First-principles data

Crystal & Symmetry & System & Functional & Remark & net magnetic moment μ [Bohr magnetons per atom] \\
\hline
TaRuCoGa & P4̄3m & - & SOGGA & - & 0.16 \\
Ni₂Co₃In₃ & P6̄2m & - & optPBE-vdW & - & 0.51 \\
U₃O₈ & P3̄1m & - & r²SCAN & - & 0.18 \\
Cr₂Pd₃Pt₅ & Pm & ferromagnetic & vdW-DF2 & - & 0.60 \\
Mg₂GdAg & I4/mmm & - & HSE12s & - & 0.00 \\
UFe2Ge2 & I4/mmm & - & BEEF-vdW & doubtful: the cell isn't fully relaxed & 0.29 \\
MnFeSn & Pnma & - & LDA & - & 1.55 \\
MnFe3Co3Pt & P4mm & - & LDA & not the ground state; doubtful & 0.50 \\
Hf₅Mn₄Cu & P4/mmm & uniaxial strain ε = -1.2% along [110] & GGA-PBEsol & - & 0.19 \\
CaCoNiGe₂ & I4̄m2 & (001) biaxial strain, ε = -1% & HSE & - & 0.25 \\
HfFeCu₄ & F4̄3m & - & GGA-PBEsol & - & 0.34 \\
Mn₂Nb₅ & I4/mmm & lattice parameters set to Ta₂Nb₅ values & r²SCAN & - & 0.82 \\